DFT results

pristine Ir(111), surface Ir atom (bonded to H and 9 Ir; level with the adsorbate-free surface's top heavy atom; one of 4 alike) beside reacted H2 (split into 2 × H (on Ir)), surface coverage 0.98 nm⁻²
functional: r²SCAN on r²SCAN+rVV10 geometries
remark: other products may be lower
Bader charge of Ir (ground state): -0.03 e
Bader charge of Ir (with the core hole, counting its charge): -0.18 e